Computed values

With HSE06, we obtain for Hf₄RhPd(100) [No. 65] (4.6 Å thick film) (remark: doubtful: it includes the strain energy of another functional's geometry) a surface energy of 1.87 J/m². With EAM (force field), we obtain for CoAgCu₅(112̄0) [No. 160] (3.9 Å thick film) a surface energy of 1.64 J/m². Calculations on Cu₃Sn(100) [No. 139] (7.7 Å thick film) with HSE06 (remark: doubtful: it includes the strain energy of another functional's geometry) yield a surface energy of 1.03 J/m². With WC, we obtain for the (001) surface of InGaAl2O6 [C2/c] (7.8 Å film) (remark: doubtful: it includes the strain energy of another functional's geometry) a surface energy of 1.51 J/m². With PBEsol, we obtain for the (010) surface of La2FeGe4 [Amm2] (8.7 Å film) a surface energy of 1.32 J/m². With r2SCAN, we obtain for MgCu₂SiSe₃Te(010) [No. 8] (12.2 Å thick film) a surface energy of 0.55 J/m². Calculations on Nb₂RuSi₂(100) [No. 127] (12.1 Å thick film) with rev-vdW-DF2 (remark: doubtful: it includes the strain energy of another functional's geometry) yield a surface energy of 2.78 J/m². With PBEsol, we obtain for the (100) surface of Sr2Ga3 [Fdd2] (10.4 Å film) a surface energy of 0.77 J/m².